Simulation summary

C6H4ClN3 (space group P-1), at 1.5 GPa by B3PW91 -> calculated direct gap E_g,dir 4.101 eV
Ca6SO2I6 (space group P-31m) by vdW-DF-cx -> calculated direct gap E_g,dir 2.633 eV
C10H8N2S2 (space group P21/c), at a pressure of 4 GPa by HSE06+D3 -> calculated direct gap E_g,dir 3.439 eV, hole effective mass (harmonic mean over directions) 1.170 mₑ
RbCl (space group R3m) by HSE06 -> calculated direct gap E_g,dir 6.007 eV, hole effective mass (harmonic mean over directions) 1.922 mₑ; vs measured: RbCl (rocksalt, Fm-3m): band gap 8.2 eV (80 K, direct, Γ15(3/2)-Γ1 interband threshold, optical absorption)